| formula | case | functional | remark | result |
|---|---|---|---|---|
| amorphous In-Zn mixed oxide with a molar In-to-Zn ratio of 5:1 | O atom (bonded to 4 In; 3.65 Å from the defect) at interstitial H (charge +1; as a hydroxyl; nearest metals In at 2.4 Å, In at 2.5 Å, In at 2.6 Å, In at 2.8 Å and In at 3.3 Å) | LAK on r2SCAN geometries | such values missed their lab check; a learned potential made the glass | ¹⁷O NMR quadrupolar coupling parameter C_Q -2.83 MHz |
| amorphous In-Ga-Zn oxide (In:Ga:Zn = 2:1:1) | O atom (bonded to 1 In and 2 Ga; 2.73 Å from the defect) at interstitial H (charge +1; as a hydroxyl; nearest metals In at 2.6 Å, Ga at 2.6 Å, In at 2.6 Å, Ga at 2.6 Å and In at 2.9 Å) | r²SCAN | such values missed their lab check; a learned potential made the glass; includes a lasting rearrangement of the glass | ¹⁷O NMR quadrupolar coupling parameter C_Q 5.22 MHz; η (EFG) 0.59 |
| amorphous In-Ga-Zn oxide (In:Ga:Zn = 3:1:2) | O atom (bonded to 1 In and 2 Ga; to 1 In and 3 Ga without the defect; 2.14 Å from the defect) at an O vacancy holding two H (charge +2; as one H on metal and a hydroxyl; the missing O was bonded to 2 In and 1 Ga; nearest metals In at 2.1 Å, In at 2.4 Å, Ga at 2.4 Å, Ga at 3.2 Å and Zn at 3.5 Å) | HSE06 on r2SCAN geometries | such values missed their lab check; a learned potential made the glass | ¹⁷O NMR quadrupolar coupling parameter C_Q 3.68 MHz |
| amorphous In-Ga-Zn-O (In:Ga:Zn = 1:2:1) | O atom (bonded to 2 Ga and 1 Zn at 1.87 to 1.91 Å), melt-quench model no. 2, without defects | r2SCAN with semicore states | such values missed their lab check; a learned potential made the glass | ¹⁷O NMR quadrupolar coupling parameter C_Q 5.31 MHz |
| amorphous In-Ga-Zn-O (In:Ga:Zn = 1:3:2) | O atom (bonded to 1 In, 1 Ga and 1 Zn; 2.19 Å from the defect) at interstitial H (charge +1; as a hydroxyl; nearest metals Ga at 2.3 Å, Zn at 2.7 Å, In at 2.7 Å, Ga at 2.9 Å and In at 2.9 Å) | r²SCAN | such values missed their lab check; a learned potential made the glass | ¹⁷O NMR quadrupolar coupling parameter C_Q 4.91 MHz; η (EFG) 0.09 |
| a-Ga2O3 | O atom (bonded to 4 Ga; 2.77 Å from the defect) at interstitial H (charge -1; as a hydroxyl; nearest metals Ga at 2.5 Å, Ga at 2.5 Å, Ga at 2.6 Å, Ga at 2.7 Å and Ga at 2.7 Å) | HSE06 on r2SCAN geometries | such values missed their lab check; a learned potential made the glass; metals trap two of the electrons, and in HSE06 such forms are almost never as stable as charge +1; includes a lasting rearrangement of the glass | ¹⁷O NMR quadrupolar coupling parameter C_Q -4.36 MHz |
| amorphous In-Ga-Zn-O (In:Ga:Zn = 10:1:1) | O atom (bonded to 2 In, 1 Ga and 1 Zn at 1.89 to 2.26 Å), melt-quench model no. 2, without defects | r²SCAN | such values missed their lab check; a learned potential made the glass | ¹⁷O NMR quadrupolar coupling parameter C_Q 2.25 MHz; η (EFG) 0.54 |
| a-InGaZnO4 | O atom (bonded to 2 In, 1 Ga and 1 Zn at 1.86 to 2.33 Å), melt-quench model no. 2, without defects | r2SCAN with semicore states | such values missed their lab check; a learned potential made the glass | ¹⁷O NMR quadrupolar coupling parameter C_Q 1.76 MHz |
| amorphous In-Zn mixed oxide with a molar In-to-Zn ratio of 1:1 | O atom (bonded to 2 In and 3 Zn; 3.37 Å from the defect) at an O vacancy holding two H (charge +2; as one H on metal and a hydroxyl; the missing O was bonded to 2 In and 1 Zn; nearest metals Zn at 1.9 Å, In at 2.0 Å, In at 2.3 Å, In at 3.2 Å and In at 3.4 Å) | r²SCAN | such values missed their lab check; a learned potential made the glass | ¹⁷O NMR quadrupolar coupling parameter C_Q 1.21 MHz; η (EFG) 0.54 |
| amorphous In-Ga-Zn-O (In:Ga:Zn = 1:4:1) | O atom (of a hydroxyl; neighbours Ga at 1.92 Å (which has 5 O), Ga at 2.02 Å (4 O); H at 0.969 Å; 0.97 Å from the defect) at interstitial H (charge -1; as a hydroxyl; nearest metals Ga at 2.4 Å, Ga at 2.5 Å, Ga at 2.9 Å, In at 3.1 Å and Ga at 3.3 Å) | HSE06 on r2SCAN geometries | such values missed their lab check; a learned potential made the glass; metals trap two of the electrons, and in HSE06 such forms are almost never as stable as charge +1 | ¹⁷O NMR quadrupolar coupling parameter C_Q -6.85 MHz; η (EFG) 0.84 |
| amorphous Ga-Zn mixed oxide with a molar Ga-to-Zn ratio of 1:2 | O atom (bonded to 4 Zn; 3.53 Å from the defect) at an O vacancy (charge 0; the missing O was bonded to 1 Ga and 2 Zn; nearest metals Ga at 1.5 Å, Zn at 1.6 Å, Zn at 2.0 Å, Ga at 3.1 Å and Zn at 3.6 Å) | HSE06 on r2SCAN geometries | such values missed their lab check; a learned potential made the glass | ¹⁷O NMR quadrupolar coupling parameter C_Q 4.92 MHz |
| amorphous In-Ga-Zn-O (In:Ga:Zn = 1:1:4) | O atom (bonded to 2 In and 1 Ga at 1.82 to 2.19 Å), melt-quench model no. 1, without defects | LAK on r2SCAN geometries | such values missed their lab check; a learned potential made the glass | ¹⁷O NMR quadrupolar coupling parameter C_Q 3.91 MHz |
| amorphous In-Zn mixed oxide with a molar In-to-Zn ratio of 1:5 | O atom (bonded to 1 In and 3 Zn; 3.08 Å from the defect) at an O vacancy holding one H (charge -1; as H on metal; the missing O was bonded to 4 Zn; nearest metals Zn at 1.8 Å, Zn at 1.9 Å, Zn at 2.1 Å, Zn at 2.7 Å and Zn at 3.1 Å) | HSE06 on r2SCAN geometries | such values missed their lab check; a learned potential made the glass; it may ionize in a larger cell; metals trap two of the electrons, and in HSE06 such forms are almost never as stable as charge +1 | ¹⁷O NMR quadrupolar coupling parameter C_Q 5.96 MHz |
| amorphous In-Ga-Zn-O (In:Ga:Zn = 1:1:2) | O atom (bonded to 3 In and 1 Zn at 2.05 to 2.49 Å), melt-quench model no. 5, without defects | LAK on r2SCAN geometries | such values missed their lab check; a learned potential made the glass | ¹⁷O NMR quadrupolar coupling parameter C_Q 3.17 MHz |
| amorphous In-Ga-Zn-O (In:Ga:Zn = 4:1:1) | O atom (bonded to 3 In and 1 Ga at 1.99 to 2.24 Å), melt-quench model no. 4, without defects | LAK on r2SCAN geometries | such values missed their lab check; a learned potential made the glass | ¹⁷O NMR quadrupolar coupling parameter C_Q 2.85 MHz |
| amorphous In-Ga-Zn oxide (In:Ga:Zn = 5:1:6) | O atom (bonded to 3 In at 2.15 to 2.21 Å), defect-free, quenched sample 4 | HSE06 on r2SCAN geometries | such values missed their lab check; a learned potential made the glass | ¹⁷O NMR quadrupolar coupling parameter C_Q 2.93 MHz |
| amorphous In-Ga mixed oxide with a molar In-to-Ga ratio of 3:1 | O atom (bonded to 2 In and 1 Ga; 3.11 Å from the defect) at interstitial H (charge -1; as a hydroxyl; nearest metals Ga at 2.5 Å, In at 2.6 Å, In at 2.9 Å, Ga at 3.0 Å and In at 3.1 Å) | r²SCAN | such values missed their lab check; a learned potential made the glass; metals trap two of the electrons, and in HSE06 such forms are almost never as stable as charge +1 | ¹⁷O NMR quadrupolar coupling parameter C_Q 6.03 MHz; η (EFG) 0.40 |
| amorphous In-Ga-Zn-O (In:Ga:Zn = 2:2:1) | O atom (bonded to 3 Ga; 2.74 Å from the defect) at interstitial H (charge +1; as a hydroxyl; nearest metals Ga at 2.5 Å, In at 2.7 Å, Ga at 2.8 Å, Zn at 2.8 Å and In at 2.9 Å) | r²SCAN | such values missed their lab check; a learned potential made the glass | ¹⁷O NMR quadrupolar coupling parameter C_Q -2.81 MHz; η (EFG) 0.66 |
| amorphous In-Ga-Zn-O (In:Ga:Zn = 4:2:3) | O atom (bonded to 3 In; 2.77 Å from the defect) at an O vacancy holding two H (charge +2; as one H on metal and a hydroxyl; the missing O was bonded to 3 In; nearest metals In at 2.1 Å, In at 2.5 Å, Zn at 2.8 Å, In at 2.9 Å and Zn at 3.4 Å) | LAK on r2SCAN geometries | such values missed their lab check; a learned potential made the glass | ¹⁷O NMR quadrupolar coupling parameter C_Q 5.25 MHz |
| a-In2O3 | O atom (bonded to 4 In at 2.08 to 2.54 Å), melt-quench model no. 3, without defects | HSE06 on r2SCAN geometries | such values missed their lab check; a learned potential made the glass | ¹⁷O NMR quadrupolar coupling parameter C_Q 3.39 MHz |
| amorphous In-Ga-Zn-O (In:Ga:Zn = 2:1:3) | O atom (bonded to 2 In and 2 Zn; 3.97 Å from the defect) at an O vacancy (charge 0; the missing O was bonded to 2 In, 1 Ga and 1 Zn; nearest metals In at 1.9 Å, In at 2.2 Å, Ga at 2.4 Å, Zn at 3.0 Å and Zn at 3.4 Å) | HSE06 on r2SCAN geometries | such values missed their lab check; a learned potential made the glass; includes a lasting rearrangement of the glass | ¹⁷O NMR quadrupolar coupling parameter C_Q 3.79 MHz |
| amorphous In-Ga-Zn-O (In:Ga:Zn = 1:3:6) | O atom (bonded to 2 Ga and 2 Zn; 3.13 Å from the defect) at an O vacancy (charge 0; the missing O was bonded to 1 Ga and 3 Zn; nearest metals Zn at 2.1 Å, Zn at 2.1 Å, Zn at 2.5 Å, Ga at 2.6 Å and Ga at 3.1 Å) | HSE06 on r2SCAN geometries | such values missed their lab check; a learned potential made the glass | ¹⁷O NMR quadrupolar coupling parameter C_Q 2.20 MHz |
| amorphous Ga-Zn mixed oxide with a molar Ga-to-Zn ratio of 5:1 | O atom (bonded to 2 Ga and 1 Zn at 1.83 to 1.97 Å), melt-quench model no. 2, without defects | r²SCAN | such values missed their lab check; a learned potential made the glass | ¹⁷O NMR quadrupolar coupling parameter C_Q 5.46 MHz; η (EFG) 0.66 |
| amorphous In-Ga oxide (In:Ga = 1:5) | O atom (bonded to 3 Ga; 3.54 Å from the defect) at interstitial H (charge -1; as a hydroxyl; nearest metals Ga at 2.6 Å, Ga at 2.6 Å, Ga at 2.7 Å, Ga at 2.8 Å and Ga at 2.8 Å) | HSE06 on r2SCAN geometries | such values missed their lab check; a learned potential made the glass; metals trap two of the electrons, and in HSE06 such forms are almost never as stable as charge +1; includes a lasting rearrangement of the glass | ¹⁷O NMR quadrupolar coupling parameter C_Q 4.87 MHz |